Compound  Space group  Functional  Theoretical smallest direct gap [eV]
ZrSn2S6  C2/m  HISS  1.835